First-principles data

| compound | symmetry | system | method | remark | result |
|---|---|---|---|---|---|
| Sc₂Ti₂Sn₂O | I4/mmm | (100) facet, 10.3 Å film | DFT-HSE06 | doubtful: it includes the strain energy of another functional's geometry | surface formation energy 1.40 J/m2 |
| Zr₄AuGaN₂ | P-6m2 | - | DFT-HSE06 | doubtful: it includes the strain energy of another functional's geometry | E_form -1.21 eV atom⁻¹ |
| Cd2Zn3S3Se2 | Imm2 | (100) surface, 6.0 Å film | DFT-PBEsol | - | surface formation energy 0.46 J/m2 |
| BaFe₂H₆ | P6/mmm | (10-11) facet, 6.2 Å film | r2SCAN+rVV10 | - | magnetic moment per atom 0.56 Bohr magnetons per atom |
| CdHg₃ZnSe₅ | Imm2 | (010) facet, 8.5 Å film | SG4 | - | ionization energy 5.26 eV |
| LaAgSeTe | R-3m | (11-20) facet, 11.8 Å film | DFT-r2SCAN | - | ionization energy 4.70 eV |
| SnB₂O₃F₂ | P31m | - | HISS | - | computed Eg^dir 6.491 eV |
| Zr₂Ta₃Ir | P6₃/mmc | - | r2SCAN+SOC | - | computed band-gap energy 0.00 eV |
| CoPtNiAl | R3m | - | DFT-PBEsol | - | electronic DOS in a window of about ±0.2 eV centered on the Fermi energy 1.155 states/eV per atom; average Fermi velocity 2.428 10⁵ m/s; spin polarization near EF -46.13 %; shear modulus (VRH average) 85.46 GPa; E_Hill 224.1 GPa; C11 320.0 GPa |
| ZrTi₃V₂Si₆ | Pm | neutral Zr-on-Ti antisite (next to 8 Si, 2 Ti and 2 Zr), 24-atom cell, from the pure elements | DFT-HSE06 | doubtful: it includes the strain energy of another functional's geometry | defect formation energy 0.12 eV |
| rhombohedral germanium telluride | - | substitutional Ru impurity at the Ge site, 1 in 16 | DFT-r2SCAN | - | lattice parameter a 4.143 Å; length of lattice vector c 10.96 Å; avg. dopant–NN distance (6 neighbors) 2.769 Å; change in cell volume per atom -3.084 % |
| LiP | P21/c | (010) surface, 4.9 Å film | DFT (LDA) | - | ionization energy 4.38 eV |
| ZrCr₆P₄ | P-6m2 | neutral C in an interstitial position, 33-atom cell, from the pure elements | DFT-r2SCAN | doubtful: the cells may be in different spin or electronic states, so their differences needn't come from the stated change | defect formation energy -0.33 eV |
| CoNi3Al3 | Imm2 | (100) surface, 4.0 Å film | PBEsol+DMFT | - | computed band-gap energy 0.00 eV |
| Ba5SnS6 | C2/m | (010) surface, 13.3 Å film | SCAN+rVV10 | doubtful: it includes the strain energy of another functional's geometry | surface formation energy 0.70 J/m2 |
| Al4CO4 | Cmc21 | Br substituting for O (site 2 of 3), 1 in 16 | DFT-r2SCAN | - | lattice parameter a 5.799 Å; lattice parameter b 8.613 Å; length of lattice vector c 9.186 Å; avg. dopant–NN distance (3 neighbors) 2.507 Å; change in cell volume per atom 2.939 % |
| Mg₃S₂Se | Cc | neutral vacant Mg site (site 3 of 3), 48-atom cell | rVV10+SOC | - | computed largest energy gap near the Fermi level 2.331 eV; computed energy separation between the highest filled and lowest empty states 0.130 eV |
| Cd4HgS4Te | Imm2 | - | DFT-PBEsol | - | ΘD (elastic) 188.9 K |
| HfTi₂Te₆ | P-31m | - | SCAN+rVV10 | - | electronic DOS in a window of about ±0.2 eV centered on the Fermi energy 0.406 states/eV per atom |
| MgBrAt | C2/m | - | rVV10 | doubtful | harmonic average of the effective mass of holes over crystal directions 0.657 m_e |
| Ca₃FeO₄ | Pm-3m | - | DFT-PBEsol | - | E_form -2.41 eV atom⁻¹ |
| Ti2VTa2C5 | Cm | - | DFT-r2SCAN | - | average volume per atom 10.3 Å³ per atom |
| MoNi₃ | Pmmn | (001) facet, 8.8 Å film | DFT-HSE06 | - | electronic DOS in a window of about ±0.2 eV centered on the Fermi energy 0.442 states/eV per atom |
| BaPtZn | P-6m2 | - | DFT-PBEsol | - | C13 37.75 GPa; C33 68.67 GPa; C44 23.69 GPa; νH 0.349; isotropic aggregate VP 3.148 km/s; vt (polycrystal) 1.518 km/s |
| Ti₈MoSi₃C₃ | Cmcm | far pair | DFT-PBEsol | - | electronic DOS in a window of about ±0.4 eV centered on the Fermi energy 0.558 states/eV per atom; defect–defect interaction energy (negative if attractive) 0.162 eV |
| Cs₂InBr₅ | I4mm | - | SG4 | - | shear modulus (VRH average) 3.36 GPa; E_Hill 8.78 GPa; C11 11.23 GPa; C12 4.97 GPa; C13 6.12 GPa; C33 11.65 GPa |
| Y5SbBi4 | Immm | (100) surface, 8.8 Å film | DFT-HSE06 | - | computed band-gap energy 0.00 eV |
| TiWN₂ | P3m1 | (11-20) facet, 7.6 Å film | r2SCAN+D3(BJ) | - | E_vac − EF 3.67 eV |
| LaZr₂CrN₄ | P2₁/m | substitutional P impurity at the N site (next to 1 Cr), 1 in 16 | DFT-PBEsol | - | electronic DOS in a window of about ±0.4 eV centered on the Fermi energy 0.477 states/eV per atom; spin polarization near EF 0.69 %; total magnetization of the cell 0.738 μB; max. atomic spin moment ms 0.548 μB |
| KAlS₂ | C2 | neutral interstitial K, 32-atom cell | DFT-r2SCAN | - | largest displacement magnitude among host-lattice atoms 1.431 Å |
| Si₃Ge₂Sn | Pm | neutral Sn-on-Si antisite (site 3 of 6), 24-atom cell, from the pure elements | DFT-PBEsol | - | defect formation energy 0.22 eV |
| ScZrNi₂ | Fm-3m | (110) facet, 4.5 Å film | DFT-PBEsol | - | electronic DOS in a window of about ±0.2 eV centered on the Fermi energy 0.887 states/eV per atom |